Simulation summary

wurtzite ZnO, +1.5% uniaxial strain along [11-20]; GLLB-SC; calculated energy gap: 2.3 eV [observed: unstrained ZnO (wurtzite, P63mc): band gap 3.2 eV]
SrBaRhO4 in I4mm, -1.2% biaxial strain in the (001) plane; GGA-PBE (remark: doubtful); magnetization M: 0.1 μ_B/atom